DFT results

1. thallium gold selenide TlAuSe in Cmcm, lattice parameters set to KAuSe values: BEEF-vdW (remark: doubtful) reciprocal of the direction-averaged inverse hole effective mass 0.610 m₀
2. C24H10F24N10Ir2 in P-1: DD-r2SCANH calculated E_g (direct) 6.444 eV
3. Fe-Co-Pt-Ni compound Fe2Co3Pt2Ni in I-4m2: PET-OMat-S (machine-learned potential) elastic modulus C44 124.4 GPa, VRH Poisson's ratio 0.263, longitudinal sound speed in the polycrystalline material 4.646 km s⁻¹, aggregate shear-wave velocity V_S 2.636 km s⁻¹, elastic-constant Debye temperature T_D 377.1 K
4. La2Ir3RhGe4 in P-4m2, at 10 GPa: BLYP (remark: doubtful: the k-mesh, or the interpolation on it, may be too coarse) DOS within ~0.2 eV of E_F 0.546 states/eV per atom
5. Mn-Cu-Al compound Mn3CuAl4 in Pmmm, -1.2% isotropic strain within the (001) plane: GGA-PBEsol DOS within ~0.2 eV of E_F 0.808 states/eV per atom, spin polarization around the Fermi energy -51.26 %, highest spin magnetic moment among all atomic sites 1.912 μB, strain energy per atom 4.188 meV per atom, mean in-plane normal stress in the tension-positive convention -4.476 GPa
6. Ag-Cu compound Ag7Cu3 in C2/m, at p = 4 GPa: GGA-PBEsol DOS within ~0.2 eV of E_F 0.258 states/eV per atom
7. Nb-Ta-Mo compound NbTa5Mo6 in Immm, [001], [010] shear strain component = +5.4%: SevenNet-0 (machine-learned potential) strain energy per atom 6.105 meV per atom, τ_shear 2.247 GPa
8. In2CoAu3Sn3 in P3m1: SevenNet-l3i5 (machine-learned potential) (remark: not the ground state; doubtful: it relaxed to a cell whose proportions differ from the given one's by over 8%; without LO-TO splitting) highest optical phonon frequency at Γ 168 1/cm
9. C2H3P in Cmc21, on the lattice of C2H3As: rVV10 electron effective mass 1.39 m₀
10. strontium bromide SrBr2 in R-3m: HSE06+D3 calculated E_g 5.56 eV
11. Pb3Zn4S3Te4 in R3m: BEEF-vdW (remark: doubtful: it includes the strain energy of another functional's geometry) formation energy from the elements -0.43 eV per atom
12. sodium barium cadmium antimonide NaBaCdSb in P4/nmm: r²SCAN DOS within ~0.4 eV of E_F 0.453 states/eV per atom, relative energy vs. F-43m ordering 144.6 meV per atom
13. Zr6Ge2N in P-31m, -2% isotropic strain within the (11-20) plane: HISS volume per atom 20.0 Å³ per atom
14. Ti2WAl2 in C2/m: EAM (force field) (remark: doubtful: it relaxed to a cell whose proportions differ from the given one's by over 8%) volume per atom 17.7 Å³ per atom
15. cobalt nickel oxide Co2NiO3 in P-3m1: PBEsol+SOC (remark: not the ground state) DOS within ~0.2 eV of E_F 1.292 states/eV per atom, highest spin magnetic moment among all atomic sites 2.195 μB, maximum absolute site-resolved orbital moment m_orb 0.146 μB
16. LaH2Br in R-3m, [11-20], [0001] shear strain component = +0.75%: r2SCAN+D3(BJ) calculated E_g 2.67 eV